Q: What does PBEsol give for Fe5Pt4Ni (Pmmm)?
A: The bulk elastic modulus is 228 GPa.